Task: estimate the SCAN result for ScH₂F [P4/mmm].
Answer: theoretical smallest direct gap 2.661 eV

Task: estimate the PBE+D3 result for AlSb (aluminum antimonide).
Answer: theoretical smallest direct gap 1.391 eV
Experiment gives it a smallest direct gap of 2.15 eV.

Q: What does HSEsol give for Zn₂GaSc₃O₈ [R3̄m] (keeping the Zn₂GaAl₃O₈ lattice)?
A: The theoretical smallest direct gap is 5.464 eV.

Task: estimate the PBE result for magnesite (magnesium carbonate) [R3̄c].
Answer: theoretical smallest direct gap 5.669 eV

Task: estimate the GW (G₀W₀@PBEsol) result for GaP (gallium(III) phosphide) [R3̄m].
Answer: theoretical smallest direct gap 1.734 eV
Experimentally, GaP (F-43m) has a smallest direct gap of 2.74 eV.

Q: What does LDA give for ordered AlAs₀.₈₇₅Sb₀.₁₂₅ [Pm]?
A: The theoretical smallest direct gap is 1.122 eV.

Q: What does HSE06@PBE give for GeSi2N4 [Pm] (-3% uniaxial strain along [001], other dimensions held)?
A: The theoretical smallest direct gap is 5.206 eV.

Task: estimate the PBEsol+D3(BJ) result for GeSi3O8 [Cmmm].
Answer: theoretical smallest direct gap 3.542 eV

Task: estimate the PBE0+D3(BJ) result for ordered ZnIn₀.₅Al₁.₅O₄ [Cm].
Answer: theoretical smallest direct gap 4.579 eV

Q: What does GW (G₀W₀@PBE) give for Bi₂TiWO₈ [C2]?
A: The theoretical smallest direct gap is 3.061 eV.

Task: estimate the PBE result for LiScCoH₅ [P4/nmm] ((001) plane strained biaxially by +3%) (remark: doubtful: the gap is so narrow that the bands may be crossed or inverted).
Answer: theoretical smallest direct gap 0.139 eV

Task: estimate the PBE0@PBE result for ordered In₀.₅Al₀.₅As₀.₅P₀.₅ [Pmm2] (uniaxial strain ∥ [100]: -1%).
Answer: theoretical smallest direct gap 2.205 eV